Task: estimate the PBEsol at r2SCAN's lattice result for a defect pair of a S-on-O substitution and a Sc-on-Hf substitution in monoclinic hafnium oxide (C1-symmetric defect at the 3-fold O site, q = +3).
Answer: ⟨d(S–O)⟩ over 2 O neighbors of the defect S 1.664 angstrom